Computed values

r2SCAN+rVV10 predicts that InGaSe3 [C2/m] has a total magnetic moment per atom of 0.00 Bohr magnetons per atom.
r2SCANh gives LiHfO(AsO4) [Pnma] a total magnetic moment per atom of 0.00 Bohr magnetons per atom.
DFT (r2SCAN) gives tetragonal MgBeS2 (magnesium beryllium sulfide) [P41212, #92] a total magnetic moment per atom of 0.00 Bohr magnetons per atom.
DFT (r2SCAN) predicts that hexagonal Ni3In2Sb (nickel indium antimonide) [P6/mmm, #191] has a total magnetic moment per atom of 0.00 Bohr magnetons per atom.